First-principles data

PBE0-D3(BJ)//ωB97X-D3(BJ) gives the gas-phase dissociative ionization e⁻ + SiMe2(nPr) → SiMe2⁺ + nPr + 2 e⁻ (remark: not checked against measurements) a 0 K thermochemical limit for the reaction of 10.21 eV.
rev-vdW-DF2 predicts that the reaction Al(CH3CH(CH2)CH3)2* → Al(CH3CH(CH2)CH3)* + CH3CH(CH2)CH3* on Al/Ni-terminated NiAl(110) (remark: this method missed its lab check; the saddle has no imaginary mode on a rigid slab) has a barrier height from the adsorbed reactant to the transition state of 0.48 eV.
RPBE + transition-state theory with a kT/h prefactor predicts that a Si dangling bond (backed by three O) near the interface of SiO2 on Si(001) (model 2) (2.6 Å into the amorphous SiO2 from interface 1, total charge 0, reaction: Si-H + HF → Si-F + H2) (remark: one path at one site in one model; not checked against measurements) has a decadic logarithm of the forward rate constant in 1/s, corrected for zero-point energy, at 125 °C of -7.7, a decadic logarithm of the forward rate constant in 1/s, corrected for zero-point energy, at 400 °C of 1.0, a log10 kr (s⁻¹, ZPE-corrected, T = 125 °C) of -22.1 and a log10 kr (s⁻¹, ZPE-corrected, T = 400 °C) of -7.6.
CCSD(T)//ωB97X-D3(BJ) gives the gas-phase dissociative ionization e⁻ + AuMe(C2H4) → Au(C2H4) + CH3⁺ + 2 e⁻ (remark: not checked against measurements) a 0 K thermochemical limit for the reaction of 13.10 eV.
r²SCAN gives a substrate-free layer, 0.41 nm thick, parallel to the (110) plane of RuSi (ruthenium monosilicide) [Pm-3m] (2 atomic layers) (remark: not checked against measurements) an energy per atom relative to the bulk crystal at 0 K of 0.712 eV/atom and an excess energy per unit nominal surface area at 0 K of 1.90 J/m2.
HSEsol gives a Ti dopant on a Hf site (Ti_Hf) in baddeleyite-type hafnium dioxide (in its lowest form at each charge) (remark: the supercell may bias an open shell's anisotropy; not checked against measurements) a lowest principal elastic dipole moment at charge +1 and EF = Ev (positive sign: defect expands the lattice) of -11.8 eV, a middle principal elastic dipole moment at charge +1, Fermi level at VBM (sign convention: positive expands the crystal) of -7.1 eV and a highest elastic dipole principal value for the defect with charge +1, Fermi level at the top of the valence band (expansion positive) of -5.5 eV.
PBE0-D3(BJ)//ωB97X-D3(BJ) predicts that the gas-phase dissociative electron attachment e⁻ + Ti(allyl)Cl3 → TiCl3⁻ + allyl (remark: not checked against measurements) has a 0 K thermochemical limit for the reaction of -0.32 eV.
ωB97M-V/SMD//B3LYP-D4 with 12 explicit outer waters gives the aqueous-phase association [WO(C2O4)(OH)2(H2O)] + C2H2O4 ⇌ [WO2(C2HO4)(C2H2O4)(OH)(H2O)] (ligand, in any protonation state: oxalate) (remark: not checked against measurements, and ωB97M-V/SMD's mean absolute error on binding constants is 1.8 log units; a species often fell apart among outer waters; a species may have a lower form) a logarithmic equilibrium constant log K at 25 °C of -9.5 and a standard-state reaction Gibbs free energy (25 °C) of 54.4 kJ mol⁻¹.
r2SCAN+rVV10 predicts that a SrTiO3–BaTiO3 perovskite superlattice with (110) orientation (1 and 3 cation planes in turn, stress-free, space group Pm, pseudocubic axes a ≤ b) (remark: not checked against measurements) has a length of lattice vector a of 3.983 Å, a lattice parameter b of 3.983 Å, a cell length c of 3.968 Å, a volume per formula unit of 62.94 Å^3, a mean octahedron–anion–octahedron bond angle of 173.0 ° and a max(abs(α − 90°), abs(β − 90°), abs(γ − 90°)) of 0.2 °.
optB88-vdW//rev-vdW-DF2 predicts that SiF2N(CH3)2 adsorbed on Si-terminated hexagonal MoSi2(10-11) (remark: the same calculation in rev-vdW-DF2 missed its lab check) has a formation energy w.r.t. CH4(g), NH3(g), SiH4(g), HF(g) and H2(g) of -2.63 eV.
a mean-field microkinetic model on optB88-vdW//rev-vdW-DF2 (worse than guessing on published processes) predicts that thermal ALD of Mo on Mo(110) from Mo(PhMe)2, then O2, then CH3OH (doses: 10 Pa for 2 s then 100 Pa for 10 s then 100 Pa for 10 s, with 5 s purges) (remark: this model missed its lab check; the model has no sink for the precursor's carbon, so any that stays limits growth; saturation is unsure, as dense layers rebuild the surface; no growth of Mo, with solid MoO2 favoured; that may be false, as this functional puts deposition too far uphill; a gap in growth may be false, as a full layer can jam in the model) has a net Mo loading per cycle at T = 300 °C of 0.090 atoms/nm².
rev-vdW-DF2 gives the Si(CH3)(CHCH2)* fragmentation step giving SiCH3* + CH2CH* on a θ-CuAl2(001) slab terminated by Al (remark: not checked against measurements) a ΔrE for separately adsorbed species of -0.21 eV.
r2SCAN+rVV10//rev-vdW-DF2 predicts that hydrogen atom transfer from adsorbed 1,3-cyclohexadiene to the Ir(111) surface to leave the adsorbed CH2CHCHCHCHCH ring (chd: 1,3-cyclohexadiene) (remark: the same calculation in rev-vdW-DF2 missed its lab check) has a barrier height from the adsorbed reactant to the transition state of 0.40 eV and a TS energy vs. gas-phase reactant of -2.56 eV.
HSE06 on r2SCAN geometries predicts that a Ga atom (bonded to 4 O; 3.01 Å from the defect) at an O vacancy holding two H (charge 0; as two H on metals; the missing O was bonded to 4 In; nearest metals In at 1.9 Å, In at 2.2 Å, In at 2.4 Å, In at 2.4 Å and Ga at 3.4 Å) in amorphous mixed oxide of indium, gallium and zinc in the atomic proportions 3:1:2 (remark: such values missed their lab check; a learned potential made the glass) has a C_Q (e²qQ/h) of ⁷¹Ga of 11.5 MHz.
r2SCAN ΔSCF gives a metal with a share of the trapped electrons at an O vacancy (charge 0) in InGaZnO4 in the amorphous phase (remark: not checked against measurements; a learned potential made the glass; some sites may ionize in a larger cell; some sites include a lasting rearrangement of the glass) an In 3d ⟨ΔEb⟩ over 50 In sites (zero at the mean In binding energy of the film without defects) of -0.34 eV, a lower end of the range of In 3d binding-energy shifts ΔEb at 50 In sites (zero at the In mean of the film without defects) of -0.92 eV, an In 3d chemical shift with respect to the average In 3d binding energy in the defect-free film, highest of 50 sites where that atom is indium of 0.17 eV, a site-to-site variation (1σ) in the In 3d core-level shift across the 50 sites where the atom in question is In of 0.26 eV, an In 3d BE shift vs. the defect-free film's In mean (average of the 12 sites with 3 O as bonded neighbors) of -0.23 eV and an In 3d BE shift vs. the defect-free film's In mean (average of the 29 sites with 4 O as bonded neighbors) of -0.38 eV.
PBEsol on r2SCAN geometries gives Pt on Ta's site in amorphous Ta36Si14N50 (mean over sites) (remark: not checked against measurements; a learned potential made the glass; the glass settled further at some sites; only 1 site gave a value) an E_sub with μ_Pt and μ_Ta set to the bulk elements of 1.57 eV.
r2SCAN on r2SCAN+rVV10 geometries predicts that a surface Ru atom (bonded to H, 6 Al and 4 Ru, and to Si of the adsorbate; 0.1 Å above the adsorbate-free surface's top heavy atom) beside reacted SiHMe3 (split into C2H6Si (on Ru), H (on Ru) and CH3 (on Ru)) on clean RuAl(110) slab (coverage 1.00 per nm²) (remark: other products may be lower) has a Bader atomic charge q(Ru) in the electronic ground state of -1.84 e and a Ru Bader charge (core-hole state, incl. hole charge) of -1.70 e.
rev-vdW-DF2 predicts that decomposition of adsorbed Ir(C2H4)2 to adsorbed Ir(C2H4) and adsorbed C2H4 on Al/Ir-terminated IrAl(110) has a length of the breaking Ir-C bond in the transition state of 2.38 Å, a modulus of the imaginary harmonic frequency of the transition structure on a rigid slab of 211 cm-1, a net Bader charge of the adsorbate at the transition state of -0.96 e and a ZPE correction to Ea,fwd of -0.07 eV.
r2SCAN+rVV10 gives wurtzite Al0.67Sc0.33N with Ca on 2.08% of the cation sites and O on 2.08% of the anion sites (stress-free, one quasi-random Al31Sc16CaN47O cell, uniform polarization reversal through the layered hexagonal structure) a mean anion travel with respect to the cation sublattice of 1.033 Å and a path-averaged effective charge of an anion of -3.00 e.
HSE06 on r2SCAN geometries gives an O atom (bonded to 3 Ga; 3.57 Å from the defect) at interstitial H (charge -1; as a hydroxyl; nearest metals Ga at 2.4 Å, Ga at 2.7 Å, In at 2.7 Å, Ga at 2.9 Å and Ga at 3.6 Å) in a-In-Ga-O (cation ratio In:Ga = 1:5) (remark: such values missed their lab check; a learned potential made the glass; metals trap two of the electrons, and in HSE06 such forms are almost never as stable as charge +1; includes a lasting rearrangement of the glass) a C_Q (e²qQ/h) of ¹⁷O of 4.57 MHz.
r2SCAN with HSE06 band edges gives an In dopant on a Ge site (In_Ge) in tetragonal germanium oxide (remark: a further charge may be stable; this method missed its lab check) a most positive stable charge of 0.00 e and a lowest stable defect charge state of -1 e.
r2SCAN + Boltzmann transport with a constant relaxation time gives Ti2GeC MAX phase [P6_3/mmc] (r2SCAN structure) (remark: this method missed its lab check on Hall coefficients for a constant mean free path; a component's sign depends on the scattering that is assumed) a normal Hall coefficient at 295 K (low field along a, negative for n-type conduction) of -3.77 ×10⁻¹⁰ m³/C, an ordinary weak-field Hall coefficient at 295 K with the field along the c axis (negative for electron-like carriers) of -1.10 ×10⁻¹⁰ m³/C and a direction-averaged ordinary low-field Hall coefficient RH at 295 K (negative for electrons) of -2.88 ×10⁻¹⁰ m³/C.
scalar-relativistic ωB97M-V predicts that an isolated pair of neutral Cl and Ba atoms (lowest electronic state found, relative to the separate atoms) (remark: not checked against measurements) has an interatomic potential energy U(r) at r = 0.25 Å of 9747.8 eV, an interatomic potential energy U(r) at r = 0.3 Å of 6412.1 eV, an interatomic potential energy U(r) at r = 0.35 Å of 4318.5 eV, an interatomic potential energy U(r) at r = 0.4 Å of 3030.8 eV, an interatomic potential energy U(r) at r = 0.45 Å of 2206.8 eV and an interatomic potential energy U(r) at r = 0.5 Å of 1654.5 eV.
r²SCAN predicts that an In atom (bonded to 5 O at 2.09 to 2.24 Å) in amorphous mixed oxide of indium, gallium and zinc in the atomic proportions 4:2:3 (defect-free, quenched sample 4) (remark: such values missed their lab check, which had only other elements; a learned potential made the glass) has a C_Q(¹¹⁵In) of 228 MHz and an electric-field-gradient (EFG) asymmetry η of 0.89.